DFT results

Formula; Case; Functional; Result
reaction Si(CH3)2(N(CH3)2)(OCH3)(g) + CH3OH(g) → Si(CH3)(N(CH3)2)(OCH3)2(g) + CH4(g); -; ωB97X-D3(BJ); "reacting Si-C bond length in reactant 1 1.87 Å; Mayer bond order (MBO) of the reactive Si–C bond in the first reactant 1.13; Hirshfeld partial charge on the Si atom of the first reactant 0.45 e; d(H–O) of the reacting bond in the second reactant 0.96 Å; Mayer's bond order for the reacting hydrogen-oxygen bond in the second-listed reactant 0.98"
third transition state in the aqueous cleavage of the Si-C bond of SiF3-CH2SiH3 (a cluster model of SiC or SiCO) by water (helped by ethylenediamine); "3 further explicit waters, etchant at 1 mol/L, associative path; at this point: Si-C breaks and H transfer"; B3LYP-D4/C-PCM; "distance between the central Si and the leaving C 2.743 Å; imaginary frequency magnitude 238 cm⁻¹"
the intermediate in the aqueous oxidation of the Si-C bond of Si(OSiH3)(OH)2-CH3 (a cluster model of a low-k organosilicate) by HO2⁻; "3 further explicit waters, etchant at 1 mol/L, multistep oxidation; at this point: adduct"; B3LYP-D4/C-PCM; distance between the central Si and the leaving C 1.876 Å
second transition state in the aqueous cleavage of the Si-C bond of SiF3-CH2Cl (a cluster model of a low-k film, as made or after a plasma) by OH⁻; "3 further explicit waters, etchant at 1 mol/L, associative path; at this point: Si-O forms"; B3LYP-D4/C-PCM; "distance between the central Si and the leaving C 1.908 Å; imaginary frequency magnitude 67 cm⁻¹; interatomic distance r(Si-O) for the developing bond 2.466 Å; ∠(forming bond, bond to LG) 174 °"
transition state of the gas-phase ligand exchange Ni(CH2CHCH2)Cp + SiH2I2 → NiCpI + SiH2ICH2CHCH2; triplet path; ωB97X-D3(BJ); "Si···C separation in the nascent bond 2.44 Å; BO_Mayer(Si–C) of the forming bond 0.42"